First-principles data

Calculations on cubic ZrC with HSE06 hybrid DFT yield a D(E) averaged from about 0.2 eV below to about 0.2 eV above EF of 0.105 states/eV per atom.
With DFT (PBEsol), we obtain for rhombohedral Ti2SnN [R3m] a D(E) averaged from about 0.2 eV below to about 0.2 eV above EF of 0.612 states/eV per atom, a mean Fermi velocity ⟨vF⟩ of 3.611 10⁵ m/s, a VRH shear modulus G of 85.18 GPa, a modulus of elasticity (Hill average) of 217.1 GPa, a C11 of 259.7 GPa and a C12 of 102.6 GPa.
Calculations on tetragonal Ca2MgSnN [P4/mmm] with AM05 (remark: doubtful) yield a D(E) averaged from about 0.2 eV below to about 0.2 eV above EF of 0.438 states/eV per atom.
Calculations on TaNb2Mn [Immm] with r2SCAN meta-GGA yield a D(E) averaged from about 0.2 eV below to about 0.2 eV above EF of 0.569 states/eV per atom and a mean Fermi velocity ⟨vF⟩ of 5.321 10⁵ m/s.
With r2SCAN+rVV10, we obtain for rhombohedral ordered In0.2Ga0.8P0.8Sb0.2 [R3m] a D(E) averaged from about 0.2 eV below to about 0.2 eV above EF of 0.108 states/eV per atom.
With DFT (PBEsol), we obtain for TaTiW [Imma] (on the lattice of ZrTiW) a D(E) averaged from about 0.2 eV below to about 0.2 eV above EF of 0.996 states/eV per atom, an isotropically averaged Drude plasma energy of 3.466 eV and a bulk resistivity × MFP, directional mean of 12.12 10⁻¹⁶ Ω m².
Calculations on tetragonal CdAg2VS4 [I-4] with DFT (PBEsol) yield a D(E) averaged from about 0.2 eV below to about 0.2 eV above EF of 0.351 states/eV per atom, a spin polarization near EF of 99.12 % and a maximum spin magnetic moment on a single atom of 0.919 Bohr magnetons.
Calculations on tetragonal HfCuSiP [P4/nmm] with r2SCAN meta-GGA yield a D(E) averaged from about 0.2 eV below to about 0.2 eV above EF of 0.156 states/eV per atom.
Calculations on RhGa [Pm-3m] (on the lattice of CoGa) with HSE06 hybrid DFT yield a D(E) averaged from about 0.2 eV below to about 0.2 eV above EF of 0.189 states/eV per atom and a mean Fermi velocity ⟨vF⟩ of 8.164 10⁵ m/s.
Calculations on orthorhombic Ca2NiPdIn4 [Amm2] with v2-sregTM yield a D(E) averaged from about 0.2 eV below to about 0.2 eV above EF of 0.425 states/eV per atom.
Calculations on hexagonal Ti2S [P63/mmc] with HSE12 yield a D(E) averaged from about 0.2 eV below to about 0.2 eV above EF of 0.315 states/eV per atom.
Calculations on Sc2IrNi3 [R-3m] with r2SCAN meta-GGA yield a D(E) averaged from about 0.2 eV below to about 0.2 eV above EF of 0.915 states/eV per atom.